First-principles data

RPBE on rescaled r2SCAN geometries gives a neutral N vacancy in Ti2N (P42/mnm) (removed N referred to the pure element) (remark: not checked against measurements) a defect formation enthalpy ΔH_f of 3.7 eV.

r2SCAN meta-GGA gives a neutral missing Al atom in V₂AlC (P6₃/mmc) (referenced to elemental Al) (remark: not checked against measurements) a defect formation enthalpy ΔH_f of 3.0 eV.

r2SCAN meta-GGA predicts that a neutral missing Si atom in TiSi₂ (Fddd) (referenced to elemental Si) (remark: not checked against measurements) has a defect formation enthalpy ΔH_f of 2.5 eV.